DFT results

the titanium niobium tungsten carbide TiNbW2C3 [Cm, monoclinic] (1:1 superlattice) was studied in r2SCAN meta-GGA, where its average distance between Ti and its 5 nearest neighbours equals 2.156 Å and its average distance between Nb and its 5 nearest neighbours equals 2.205 Å. Within r2SCAN meta-GGA, the titanium tungsten carbide Ti2W2C3 [C2/m, monoclinic] is found to have an average distance between Ti and its 5 nearest neighbours of 2.148 Å.